We ran GFN1-xTB (tight binding) on W<sub>5</sub>Se<sub>2</sub> [I4/mmm] (remark: doubtful: it relaxed to a cell whose proportions differ from the given one's by over 8%) and found that its elastic constant C33 is 96.41 GPa, its elastic constant C44 is 4.81 GPa and its Poisson's ratio (Hill average) is 0.345.
We ran HSE06 hybrid DFT on Al<sub>2</sub>RuB<sub>2</sub> [P4/mbm] and found that its elastic constant C33 is 429.6 GPa, its elastic constant C44 is 63.78 GPa, its Poisson's ratio (Hill average) is 0.268, its longitudinal speed of sound in a polycrystal is 8.288 km/s, its transverse speed of sound in a polycrystal is 4.663 km/s and its elastic Debye temperature is 711.5 K.
When Ba2SrAlO [P4/mmm] (on the lattice of Ba2SrInO) is calculated with r2SCAN meta-GGA, the elastic constant C33 is 59.76 GPa, the elastic constant C44 is 25.75 GPa, the Poisson's ratio (Hill average) is 0.244, the longitudinal speed of sound in a polycrystal is 3.796 km/s, the transverse speed of sound in a polycrystal is 2.208 km/s and the elastic Debye temperature is 230.4 K.
We ran DFT (PBEsol) on V<sub>2</sub>TiN [P4/nmm] (on the lattice of ZrV2N) and found that its elastic constant C33 is 297.6 GPa, its elastic constant C44 is 35.92 GPa, its Poisson's ratio (Hill average) is 0.312, its longitudinal speed of sound in a polycrystal is 6.311 km/s, its transverse speed of sound in a polycrystal is 3.301 km/s and its elastic Debye temperature is 470.7 K.
We ran HSE06 hybrid DFT on SnCaCl<sub>6</sub> [R-3] (on the lattice of CaTiCl6) and found that its elastic constant C33 is 48.77 GPa, its elastic constant C44 is 20.44 GPa, its Poisson's ratio (Hill average) is 0.266, its longitudinal speed of sound in a polycrystal is 3.784 km/s, its transverse speed of sound in a polycrystal is 2.137 km/s and its elastic Debye temperature is 238.9 K.
When In<sub>4</sub>Nb<sub>2</sub>Ca [I4/mmm] is calculated with r2SCAN meta-GGA, the elastic constant C33 is 173.7 GPa, the elastic constant C44 is 55.72 GPa, the Poisson's ratio (Hill average) is 0.261, the longitudinal speed of sound in a polycrystal is 4.714 km/s, the transverse speed of sound in a polycrystal is 2.681 km/s and the elastic Debye temperature is 315.3 K.
We ran HSE06 hybrid DFT on Al<sub>2</sub>AgLiSe<sub>4</sub> [I-4] (on the lattice of LiAgGa2Se4) and found that its elastic constant C33 is 60.13 GPa, its elastic constant C44 is 27.92 GPa, its Poisson's ratio (Hill average) is 0.305, its longitudinal speed of sound in a polycrystal is 4.147 km/s, its transverse speed of sound in a polycrystal is 2.198 km/s and its elastic Debye temperature is 252.6 K.
We ran DFT (PBEsol) on In<sub>3</sub>AuZr<sub>4</sub> [P4/mmm] and found that its elastic constant C33 is 157.7 GPa, its elastic constant C44 is 86.66 GPa, its Poisson's ratio (Hill average) is 0.294, its longitudinal speed of sound in a polycrystal is 4.469 km/s, its transverse speed of sound in a polycrystal is 2.413 km/s and its elastic Debye temperature is 292.2 K.
When Ti3TaZn2C2 [P3m1] is calculated with r2SCAN meta-GGA, the elastic constant C33 is 234.1 GPa, the elastic constant C44 is 63.77 GPa, the Poisson's ratio (Hill average) is 0.251, the longitudinal speed of sound in a polycrystal is 6.004 km/s, the transverse speed of sound in a polycrystal is 3.460 km/s and the elastic Debye temperature is 476.5 K.
When V<sub>5</sub>Te<sub>2</sub> [I4/mmm] is calculated with rVV10, the elastic constant C33 is 88.82 GPa, the elastic constant C44 is 12.67 GPa and the Poisson's ratio (Hill average) is 0.313.
We ran r2SCAN meta-GGA on LaCoGa6 [P4/mmm] and found that its elastic constant C33 is 154.0 GPa, its elastic constant C44 is 42.22 GPa, its Poisson's ratio (Hill average) is 0.284, its longitudinal speed of sound in a polycrystal is 4.644 km/s, its transverse speed of sound in a polycrystal is 2.549 km/s and its elastic Debye temperature is 323.4 K.
When ZnRbP [P-6m2] is calculated with HSE06 hybrid DFT, the elastic constant C33 is 56.28 GPa, the elastic constant C44 is 14.71 GPa, the Poisson's ratio (Hill average) is 0.221, the longitudinal speed of sound in a polycrystal is 4.360 km/s, the transverse speed of sound in a polycrystal is 2.611 km/s and the elastic Debye temperature is 288.1 K.
When Ca2MgGeN [P4/mmm] is calculated with SOGGA (remark: doubtful), the elastic constant C33 is 139.2 GPa.
When Ge<sub>3</sub>Se<sub>2</sub>Te [P3m1] is calculated with r²SCAN+rVV10, the elastic constant C33 is 37.79 GPa, the elastic constant C44 is 34.41 GPa, the Poisson's ratio (Hill average) is 0.219, the longitudinal speed of sound in a polycrystal is 3.632 km/s, the transverse speed of sound in a polycrystal is 2.179 km/s and the elastic Debye temperature is 248.0 K.
We ran HSE06 hybrid DFT on YGaCl6 [R-3] and found that its elastic constant C33 is 61.07 GPa, its elastic constant C44 is 28.05 GPa, its Poisson's ratio (Hill average) is 0.190, its longitudinal speed of sound in a polycrystal is 3.994 km/s, its transverse speed of sound in a polycrystal is 2.472 km/s and its elastic Debye temperature is 277.8 K.
We ran HSE06+D3(BJ) on Zr<sub>3</sub>Se<sub>2</sub> [I4/mmm] and found that its elastic constant C33 is 111.4 GPa, its elastic constant C44 is 70.37 GPa, its Poisson's ratio (Hill average) is 0.232, its longitudinal speed of sound in a polycrystal is 5.253 km/s, its transverse speed of sound in a polycrystal is 3.104 km/s and its elastic Debye temperature is 377.2 K.